Task: estimate the DFT (r2SCAN) result for La2MgRh4As3 (space group P-4m2, tetragonal).
Answer: plasma frequency 2.90 eV, rms electron group velocity at EF 3.76 ×10⁵ m/s, product of resistivity and mean free path 23.6 ×10⁻¹⁶ Ω m², smallest intraband plasma frequency 2.42 eV, maximum plasma frequency 3.12 eV and best-axis ρλ 20.9 ×10⁻¹⁶ Ω m²

Task: estimate the DFT (r2SCAN) result for ZrNi12In3 (space group P4/mmm, tetragonal).
Answer: plasma frequency 2.90 eV, rms electron group velocity at EF 2.38 ×10⁵ m/s, product of resistivity and mean free path 18.1 ×10⁻¹⁶ Ω m², smallest intraband plasma frequency 2.26 eV, maximum plasma frequency 3.18 eV and best-axis ρλ 15.2 ×10⁻¹⁶ Ω m²